formula, space group, case, functional, remark, result
amorphous Ga-Zn oxide (Ga:Zn = 2:1), -, "Zn atom (with a share of the trapped electrons; neighbours O at 1.95, 1.98 and 2.06 Å; nearest metal Ga at 2.31 Å; 2.45 Å from the defect) at interstitial H (charge -1; as a hydroxyl; nearest metals Zn at 2.2 Å, Zn at 2.5 Å, Ga at 2.5 Å, Ga at 2.7 Å and Ga at 2.7 Å)", HSE06 on r2SCAN geometries, "such values missed their lab check; a learned potential made the glass; the structure isn't a minimum in HSE06; metals trap two of the electrons; includes a lasting rearrangement of the glass; the sign means little, as η is near 1", quadrupole coupling C_Q of ⁶⁷Zn -21.6 MHz; field-gradient asymmetry η 0.90
one Br atom on free-standing graphene with a single C vacancy whose 3 rim atoms are replaced by N, -, -, RPBE-D3(0) on r2SCAN+rVV10 geometries, "r2SCAN+rVV10 missed the one such barrier measured; bonds of the sheet break open; partly strain, at r2SCAN+rVV10's lattice constant", energy relative to the free atom (at the transition state for passing through) 5.29 eV; energy relative to ½ Br2 (at the transition state for passing through) 6.40 eV; energy relative to an adatom on the pristine sheet (at the transition state for passing through) 6.09 eV
a shorted capacitor of wurtzite Ga0.67Sc0.33N (0001) between Mo(110) electrodes, -, "8 cation planes thick, ordered alloy with zigzag chains of the rarer cation, bcc Mo strained to fit the film, single domain, planes counted from the interface that the polarization points away from", r2SCAN+rVV10, not checked against measurements; the electrode is strained by up to 5.2%; an interface reacted, density of states at the Fermi level in cation plane 7 0.023 per eV per cation; density of states at the Fermi level in cation plane 8 0.069 per eV per cation
C replacing Si at the coherent interface between C54-TiSi2(001) and O-terminated α-quartz SiO2(0001), -, "Si site at 1.3 Å from the interface plane, coverage one atom per 0.59 nm², 1:1 matching of surface cells, rotation 0.1°, SiO2 strain -2.9% and -3.4%, lattice setting a ≤ b ≤ c", r2SCAN, "not checked against measurements; an idealized interface, with no sites tried inside the SiO2; the solute relaxes over 1 Å off that site", "segregation energy from its most stable form, off the lattice sites beside an empty Si site, in bulk TiSi2 (negative if bound) -2.70 eV"
Si3H8 adsorbed on Si-terminated TaSi2(10-12) precovered with 7.9 Br per nm², -, 1.53 nm² cell, optB88-vdW//rev-vdW-DF2, the same calculation in rev-vdW-DF2 missed its lab check on clean surfaces; the surface itself rearranges; an adsorbed state may be short-lived; it may split as it lands; the layer has a lower arrangement that the search missed; may include a further rebuilding of the surface; the clean surface was searched harder than the layer; it binds differently on the clean surface, change in adsorption energy from the clean surface (positive if weaker) 0.46 eV
"SiO2 (amorphous, OH coverage 4.1 nm⁻²)", -, "reaction O-H* + O-SiMe(OMe)2* → (O)2SiMe(OMe)* + MeOH (later ligand exchange; following O-H* + SiMe(OMe)3 → O-SiMe(OMe)2* + MeOH; the grafted Si is bonded to one O of the surface), 1.45 nm² supercell", r2SCAN+rVV10, one patch of a glass that a learned potential made, lower bound on the transition state's imaginary frequency 712 cm-1
cubic Al3Zr (zirconium trialuminide), Pm-3m, oxygen–vacancy complex (O_i–V_Zr), RPBE, not checked against measurements, "formation energy relative to that of O's most stable site (extreme Al-rich limit, where a native defect costs no energy) 0.00 eV; formation energy relative to that of O's most stable site (extreme Zr-rich limit, where a native defect costs no energy) 0.70 eV; formation energy relative to that of O's most stable site (chemical potentials midway between their two extremes) 0.15 eV"
"Si0.5Ge0.5 (100) (2×1) dimer-reconstructed surface, one H per dimer atom, partly Cl-substituted (0.8 Cl/nm² in place of H)", -, "recoil ejection of Cl from the surface, momentum imparted along the outward normal to the topmost atom, Cl, held to the surface by 1 Cl-Si bond, 1.22 nm² surface cell at 0 K", r2SCAN, not checked against measurements, frozen-atom removal energy (to take neutral Cl far away with every atom frozen) 4.16 eV
H diffusion along the Σ11 (332)[1-10] symmetric tilt grain boundary in bcc Mo, -, -, r2SCAN, this method missed its lab check, migration barrier of the interstitial H (along [1-10]) 0.77 eV; migration barrier of the interstitial H (along [11-3]) 0.28 eV
amorphous oxide with a metal composition of In:Ga:Zn = 2:1:1, -, "In atom (bonded to 5 O; 3.14 Å from the defect) at an O vacancy with one H 3.7 Å away (charge -1; as H on metal; the missing O was bonded to 1 In, 1 Ga and 1 Zn; the metals nearest to the vacant site are In at 2.2 Å, In at 2.6 Å, Ga at 3.3 Å, Zn at 3.6 Å and Ga at 3.8 Å)", HSE06 on r2SCAN geometries, "such values missed their lab check, which had only other elements; a learned potential made the glass; it may ionize in a larger cell; metals trap two of the electrons, and in HSE06 such forms are almost never as stable as charge +1; includes a lasting rearrangement of the glass", quadrupole coupling C_Q of ¹¹⁵In 321 MHz
RuSi, Pm-3m, "added Zn atom, having taken the site of one Si, which it pushed off", r2SCAN, -, magnetic moment of Zn 0 μB; relaxation volume 25.0 Å³; shortest Zn-Ru distance 2.61 Å; shortest Zn-Si distance 2.66 Å
decomposition of surface-bound RuCl4 to surface-bound RuCl3 and Cl on Ru(0001) already carrying 5.9 Cl adatoms per nm², -, surface cell area 1.02 nm², rev-vdW-DF2, "this method missed its lab check on clean surfaces' barriers; an adsorbed state may be short-lived; the barrier may be too high, as the path starts above the reactants' lowest state; only an estimate, as no saddle converged", activation barrier from the adsorbed reactant 0.51 eV
"Si(111), with one H on each top Si atom, then modified (added HF: 1.7 per nm²)", -, "recoil ejection of Si from the surface, kick along the outward normal to the Si atom and not to its ligands, which has 1 Si-Si, 2 Si-F and 1 Si-H bonds to the surface or its ligands and lies 0.65 Å below the highest atom, 1.15 nm² cell at 0 K", r2SCAN molecular dynamics, not checked against measurements, outward kinetic energy left to the SiHF2 once it has escaped (estimated after a recoil of 5.359 eV) 0.71 eV; outward kinetic energy left to the SiHF2 once it has escaped (estimated after a recoil of 6.918 eV) 1.76 eV; outward kinetic energy left to the SiHF2 once it has escaped (estimated after a recoil of 11.53 eV) 3.73 eV; outward kinetic energy left to the SiHF2 once it has escaped (estimated after a recoil of 15.8 eV) 4.58 eV; outward kinetic energy left to the SiH once it has escaped (estimated after a recoil of 21.75 eV) 6.40 eV
N_O defect near the interface between amorphous SiO2 and the amorphous InGaZnO4 beneath it, -, 3.0 Å from interface 1 on the amorphous InGaZnO4 side, r2SCAN, one site in one model; a metastable level in HSE06; the glass itself may hold the carrier; the same calculation in HSE06 missed its lab check, transition level above valence band of amorphous InGaZnO4 (0/-1) 1.04 eV
the reactant complex of the gas-phase ligand exchange WCl5 + Al(C2H5)3 → W(C2H5)Cl4 + Al(C2H5)2Cl, -, doublet, PBE0-D3(BJ)//ωB97X-D3(BJ), not checked against measurements; strong spin-orbit coupling is left out, enthalpy at 298 K relative to the separated reactants -42.5 kJ/mol
substitutional beryllium on an tungsten site in a-W50Si20N30, -, mean of the per-site values, PBEsol on r2SCAN geometries, not checked against measurements; a learned potential made the glass, substitution energy (against bulk Be and bulk W) 0.33 eV
"SiH(NMe2)3 adsorbed on fluorinated rutile TiO2(110), with 5.2 terminal F and 5.2 bridging F per nm²", -, "coverage 0.87 per nm², reacted: SiC6H19N3F (with F from the surface, unbound), 1 Si-H bond opened and 1 N-H bond formed", RPBE-D3//r2SCAN+rVV10, "not checked against measurements; electrons probably enter the slab's conduction band, so it's sensitive to the cell and method; depends on the slab's thickness; the surface is metastable, as it has a lower form; other products may be lower", reactive adsorption energy from the gas (negative if exothermic) -3.28 eV
cleavage of the Hf–O bond by aqueous HF2⁻ in the Hf(OH)3-OHf(OH)3 cluster model of HfO2, -, "3 additional explicit water molecules, 1 M etchant, pathway in which the metal first binds the incoming group", PBE0-D3(BJ)/SMD//B3LYP-D4, "this method missed its lab check; includes the metal's uptake of water; the metal may hold too few waters; forms with a further bridge, which can be much lower, were left out", "Gibbs energy of the reactant complex relative to the separated reactants (25 °C) -65.6 kJ/mol; Gibbs energy of the first transition state relative to the separated reactants (Hf-F forms and H transfer, 25 °C) -51.1 kJ/mol; Gibbs energy of the first intermediate relative to the separated reactants (with the bond whole and a new group other than water on the metal, 25 °C) -112.7 kJ/mol; Gibbs energy of the second transition state relative to the separated reactants (Hf-F forms, 25 °C) -75.8 kJ/mol; Gibbs energy of the second intermediate relative to the separated reactants (with the bond whole and a new group other than water on the metal, 25 °C) -149.3 kJ/mol; Gibbs energy of the third transition state relative to the separated reactants (Hf-O breaks, 25 °C) -93.9 kJ/mol"
amorphous oxide with a metal composition of In:Ga:Zn = 4:2:3, -, "Zn atom (bonded to 4 O; 3.87 Å from the defect) at an O vacancy holding one H (charge -1; as H on metal; the missing O was bonded to 2 In and 2 Zn; nearest metals In at 1.7 Å, In at 2.1 Å, Zn at 2.3 Å, Zn at 2.3 Å and In at 3.2 Å)", HSE06 on r2SCAN geometries, "such values missed their lab check; a learned potential made the glass; metals trap two of the electrons, and in HSE06 such forms are almost never as stable as charge +1", quadrupole coupling C_Q of ⁶⁷Zn 23.5 MHz
Cu, Fm-3m, "free-standing 1.07 nm thick (100) film, 6 atomic layers, with 7.8 Cl atoms/nm² adsorbed in an ordered layer on the top face, 300 K, current along [011]", r2SCAN, not checked against measurements, ballistic conductance per width (Fermi level shifted by -0.2 eV) 11.9 G₀/nm; ballistic conductance per width (Fermi level shifted by -0.1 eV) 10.3 G₀/nm; ballistic conductance per width (Fermi level shifted by +0.1 eV) 10.3 G₀/nm; ballistic conductance per width (Fermi level shifted by +0.2 eV) 12.6 G₀/nm
gaseous W(C2Me2)(CO)5, -, name: (2-butyne)pentacarbonyltungsten, binary-encounter-Bethe (BEB) theory on G0W0 levels//ωB97X-D3(BJ), not checked against measurements, "electron-impact ionization rate coefficient (Maxwellian electrons, kT = 2 eV) 1.6e-15 m³/s; electron-impact ionization rate coefficient (Maxwellian electrons, kT = 3 eV) 9.1e-15 m³/s; electron-impact ionization rate coefficient (Maxwellian electrons, kT = 5 eV) 4.7e-14 m³/s; electron-impact ionization rate coefficient (Maxwellian electrons, kT = 10 eV) 2.2e-13 m³/s"
amorphous Ta3N5 network, -, one H2 molecule, transition-state theory on rev-vdW-DF2 on r2SCAN+rVV10 geometries, "not checked against measurements; a learned potential made the glass; for the intact gas, which may also react with the glass; may be too low, as a cell with no path isn't counted; uncertain by an order of magnitude or more; a real film may be far more permeable", "log10 of the permeability in mol/(m s Pa) (dilute gas, 25 °C, median over 2 cells) -46.2; log10 of the permeability in mol/(m s Pa) (dilute gas, 200 °C, median over 2 cells) -34.2; log10 of the permeability in mol/(m s Pa) (dilute gas, 400 °C, median over 2 cells) -28.1"
clean InP(110), -, "reaction MeOH → OMe* + H* (dissociative adsorption), 1.47 nm² surface cell", transition-state theory on r2SCAN+rVV10, this method missed its lab check on barriers, "log10 of the rate of crossing the barrier in s⁻¹ (from the gas at 1 Torr, per free site, 200 °C) -1.8; log10 of the rate of crossing the barrier in s⁻¹ (from the gas at 1 Torr, per free site, 300 °C) -1.2; log10 of the rate of crossing the barrier in s⁻¹ (from the gas at 1 Torr, per free site, 400 °C) -0.7; log10 of the rate constant of crossing the barrier in s⁻¹ (from the adsorbed state, 100 °C) -4.7; log10 of the rate constant of crossing the barrier in s⁻¹ (from the adsorbed state, 200 °C) -1.1; log10 of the rate constant of crossing the barrier in s⁻¹ (from the adsorbed state, 300 °C) 1.4"
(001)-oriented polar orthorhombic ZrO2 (space group Pca2_1) between short-circuited (110)-oriented molybdenum electrodes, -, "8 cation planes thick, bcc Mo strained to fit the film, abrupt single-domain model, polarization counted from cubic fluorite, with 1/2 H added for each outermost cation at its top interface, polarized away from the top interface, at the interface that the polarization points away from", r2SCAN+rVV10, not checked against measurements, distance from the film's outermost cations to the electrode's first plane 2.81 Å; buckling of the electrode's first plane 0.28 Å; Bader charge of the nearer half of the electrode 4.34 e/nm²; mean Bader charge of the film's outermost H -0.49 e; mean Bader charge of the film's outermost O -1.24 e; greatest height of the film's H beyond its outermost cations 1.73 Å
hexagonal lanthanum(III) oxide, -, "aluminum–vacancy complex (AlLa–VO), charge +1, spin 1/2, on the O site with 6 La at a mean 2.73 Å, about Cs symmetry, nucleus: La with 7 O at 2.35 to 2.77 Å, 3.82 Å from the atom with the most spin, mean of 2 alike", PBEsol on HSE06 geometries, -, net spin on the atom (in its Voronoi cell) 0.002 electrons
tetragonal IrO2 (iridium dioxide), P42/mnm, "vacancy-assisted tin migration, substituting for Ir, as a complex with a vacant Ir site", RPBE on r2SCAN geometries, not checked against measurements; a structure wasn't relaxed in its final electronic state; activation energies built on it missed their lab check, migration barrier (in all three dimensions) 4.11 eV; top of the highest hop in which the guest moves (above the lowest guest-vacancy pair) 2.95 eV
AlN(10-10) with 1 ML NH2 atop surface Al and 1 ML H atop surface N (one per site), -, "band of the Al-N stretch of NH2 bonded to Al (mixed with the motion of the slab's own bonds; the lower in wavenumber of 2 such; 5 modes per cell) at the reacting site before the step N-H* + MoO2Cl2 → N-MoO2Cl* + HCl, cell area 0.9 nm²", rev-vdW-DF2, -, mean length of the stretching bonds 1.844 Å
C on O's site near the interface of amorphous Al2O3 on amorphous In3GaZn2O8, -, 2.3 Å into the amorphous In3GaZn2O8 from interface 1, r2SCAN, one site in one model; shallow levels aren't counted; includes a wider rearrangement of the stack, stable charge across the gap of amorphous In3GaZn2O8 6 e
IrSi, Pnma, "F migration by the interstitial mechanism, at rest F takes a site of Si and pushes that atom out, in the fastest direction, along [010]", r2SCAN + harmonic transition-state theory, "not checked against measurements; the barrier along one axis is at rougher settings; one hop wasn't confirmed by a DFT saddle, so a barrier may be higher; most of the impurity would be trapped at vacancies, so a measured diffusivity would be lower", log10 of the diffusivity in m²/s (100 °C) -14.1; log10 of the diffusivity in m²/s (400 °C) -11.1; log10 of the diffusivity in m²/s (800 °C) -9.7; activation energy of diffusion (Arrhenius slope at 400 °C) 0.49 eV; log10 of the diffusion prefactor D0 in m²/s (400 °C) -7.5
sphalerite-type cadmium(II) telluride, -, "arsenic dopant on a tellurium site (AsTe), total magnetization (μB): 1 for q = 0, 0 for q = -1", HSE06 + one-dimensional multiphonon theory, "one charge is never the lowest (negative U); from an extrapolated curve; near or past the s-wave limit, so it only shows fast capture; such values missed their lab check badly, and real capture can be far faster", direct multiphonon capture cross-section at 300 K (hole capture at charge -1) 1.7e-12 cm²; direct multiphonon capture cross-section at 150 K (hole capture at charge -1) 3.9e-12 cm²; direct multiphonon capture cross-section at 450 K (hole capture at charge -1) 1e-12 cm²; direct multiphonon capture coefficient at 300 K (hole capture at charge -1) 2.3e-05 cm³/s; activation energy of the capture cross-section near 300 K (hole capture at charge -1) -0.03 eV
zinc blende gallium(III) phosphide, F-43m, "ruthenium dopant on a gallium site (RuGa), charge -1, spin 1, about C3v symmetry, nucleus: Ga with 4 P at 2.37 to 2.38 Å, 3.73 Å from the atom with the most spin, mean of 3 alike", r2SCAN on HSE06 geometries, the ground state is unsure, net spin on the atom (in its Voronoi cell) 0.001 electrons
wurtzite zinc(II) oxide, -, "silver–aluminum complex (AgZn–AlZn), most favourable atomic arrangement for each defect charge", r2SCAN, not checked against measurements, "relaxation volume (charge +1, Fermi level at the valence band top) 4.6 Å³; relaxation volume (charge +1, Fermi level at the conduction band bottom) 6.2 Å³; slope of the formation energy with tensile biaxial strain in the (001) plane (charge +1, Fermi level at the valence band top) -100 meV/%; slope of the formation energy with tensile strain under uniaxial stress along [100] (charge +1, Fermi level at the valence band top, minimum over orientations) -49 meV/%; slope of the formation energy with tensile strain under uniaxial stress along [100] (charge +1, Fermi level at the valence band top, maximum over orientations) -9 meV/%"